First-principles data

crystal  space group  case  theory  remark  result
Y2IrNi  Fm-3m  (110) surface, 11.9 Å film  mBEEF  -  work function Φ 3.42 eV
La2Ir4Sn3Ge  P-4m2  neutral Sn-on-Ir antisite (site 1 of 3), 30-atom cell, from the pure elements  MACE-MPA-0 (machine-learned potential)  -  defect formation energy 0.91 eV
Hf2TiS5Se  -  two-dimensional crystal  LAK  -  CBM depth below vacuum 5.43 eV
SrRhF6  R-3m  neutral H interstitial, 24-atom cell, from the pure elements  PBEsol  -  defect formation energy -0.58 eV
Ta3Cu2AuZn6 intermetallic  #65  -  SevenNet-0 (machine-learned potential)  doubtful: it relaxed to a cell whose proportions differ from the given one's by over 8%  volume per atom 15.3 A^3/atom
Ta2Ni3 intermetallic  #129  (100) surface plane, 6.3 Å slab  HSEsol  -  calculated band gap 0.00 eV
cadmium fluoride CdF2  #136  (110) surface plane, 7.2 Å slab  PBEsol  -  surface energy 0.40 J/m²
Cd3Zn2S2Se3 (11-20)  #160  4.1 Å slab  PBEsol+D3(BJ)  -  CBM depth below vacuum 3.56 eV
Ti3Pt2NiAl3 intermetallic  #189  -  PBEsol  -  electronic density of states near the Fermi level (within about 0.4 eV) 0.649 states/eV per atom; maximum zone-centre vibrational frequency of the computational cell 357.4 cm-1
scandium rhodium germanide Sc4Rh7Ge6  #229  -  r²SCAN+D3(BJ)+SOC  -  electronic density of states near the Fermi level (within about 0.4 eV) 0.406 states/eV per atom
barium indium oxide Ba2InO4  #139  -  PBEsol  without LO-TO splitting  ω_max(Γ) 611 cm-1
MnNiFe6Co6  Amm2  -  MEAM (force field)  -  volume per atom 11.4 A^3/atom